First-principles data

At the transition-state theory on HSE06-D3(BJ)//r2SCAN+rVV10 level, tetrakis(dimethylamido)hafnium adsorbed on a full inhibitor layer of butanethiol (bound by BuSH + OH* → C4H9S* + H2O; 3.3 per nm²) on amorphous HfO2 with 6.7 OH/nm² (simulation cell cross-section 1.19 nm²) (remark: not checked against measurements; one patch of a glass that a learned potential made; with estimated vibrations) shows a Arrhenius activation energy of molecular desorption (250 °C) of 0.78 eV, a log10 of the rate constant of molecular desorption in s⁻¹ (150 °C) of 9.8, a log10 of the rate constant of molecular desorption in s⁻¹ (250 °C) of 11.6 and a log10 of the rate constant of molecular desorption in s⁻¹ (350 °C) of 12.8. At the LAK on r2SCAN geometries level, an O atom (bonded to 4 In; 2.61 Å from the defect) at interstitial H (charge -1; as H on metal; nearest metals Zn at 1.6 Å, In at 2.0 Å, In at 2.4 Å, Zn at 2.8 Å and Ga at 3.7 Å) in amorphous In-Ga-Zn oxide (In:Ga:Zn = 2:1:1) (remark: such values missed their lab check; a learned potential made the glass; usually not the lowest form at this charge; includes a lasting rearrangement of the glass) shows a quadrupole coupling C_Q of ¹⁷O of -2.07 MHz. At the RPBE//rev-vdW-DF2 level, *CH3N(CH3)CH2C(CH2)O → *CH3N(CH2)CH2C(CH2)O + *H over Cu(111) (remark: not checked against measurements) shows a reaction energy (each species adsorbed separately) of 0.93 eV. According to rev-vdW-DF2, a single Ru adatom on θ-TaN(0001), with a full layer of NH in the places of the next N (remark: the same calculation in r2SCAN+rVV10 missed its lab check on barriers; the adatom is metastable, as it's lower once it enters or rearranges the surface; it may sink or react before it hops; it has partly or wholly broken a bond of the surface; an idealized termination) has a hopping diffusion barrier in the easiest direction of 0.985 eV. At the ωB97X-D3(BJ) level, gaseous ZnMe(Me-amd) (name: (N,N'-dimethylacetamidinato)(methyl)zinc) shows a Zn-C distance (center to ligand) of 1.954 Å, a shortest Zn-N distance (center to ligand) of 2.038 Å, a longest Zn-N distance (center to ligand) of 2.047 Å, a smallest C-Zn-N angle of 147 degrees, a largest C-Zn-N angle of 148 degrees and a N-Zn-N angle of 66 degrees. At the RPBE level, NiSi (MnP-type), (011) twin boundary, Ti on Ni site (0.66 nm² per solute atom) (remark: not checked against measurements) shows a Rice-Wang change in the work of separation per solute atom (negative if embrittling) (solute left where the cleavage finds it) of -0.33 eV. At the HSE level, interstitial H near the interface of Al2O3 on Al0.25Ga0.75N(0001) (4.6 Å into the Al0.25Ga0.75N from interface 1, the Ga face, (0001), of Al0.25Ga0.75N against Al2O3, bonded to 1 N at charge +1, bonded to 1 Al + 2 Ga at charge -1) (remark: one site in one model; its depth differs with its charge) shows a net spin moment (charge state -1) of 0.00 μB, a length of the H atom's shortest bond, to Al (charge state -1) of 1.771 Å and an intrinsic atomic orbital (IAO) charge of the H atom (charge state -1) of -0.27 e. At the r2SCAN+rVV10//rev-vdW-DF2 level, SiCl3I_ad → SiCl3_ad + I_ad on δ-Ni2Si (100) (Ni-terminated, axes b < a < c) (remark: the same calculation in rev-vdW-DF2 missed its lab check) shows an activation barrier from the adsorbed reactant of 0.59 eV and an energy of the transition state relative to the gas-phase reactant of -0.92 eV.